Computed values

Within HSE06, BiSeBr [Pnma] is found to have a theoretical band gap E_g of 2.20 eV. Experiment gives it an optical gap of 1.5 eV (light polarised E parallel to c). Within r2SCAN, Pt6AgZn10 [P-31m] is found to have a hyperbolic spectral bandwidth Δ(ħω) of 0.00 eV and a mean imaginary part of the interband dielectric function from 800 to 2500 nm of 53. Within r2SCAN+U, inverse spinel NiAl2O4 [Imma] is found to have a Ni 3d PDOS per atom integrated over occupied states of 8.1, a centroid of the occupied Ni 3d PDOS (E_VBM = 0) of -3.09 eV, an Al 3p PDOS per atom integrated over occupied states of 0.7, a centroid of the occupied Al 3p PDOS (E_VBM = 0) of -4.58 eV, an O 2p PDOS per atom integrated over occupied states of 5.2 and a centroid of the occupied O 2p PDOS (E_VBM = 0) of -3.59 eV. TaFe2Al5 [I4/mmm] was studied in r2SCAN, where its mean combined spin moment of each Fe atom and the polarization it induces equals 1.82 μ_B.